DFT results

At the DFT (PBEsol) level, randomly placed Sn atoms on Al sites in RuAl in Pm-3m (11.8 per 100 lattice sites, or 24% of the Al sites) shows a root-mean-square displacement of the atoms from their lattice sites of 0.05 Å and a largest principal strain against the perfect crystal at equal volume (in any cell, uncertain by up to 2 points) of 0.1 %.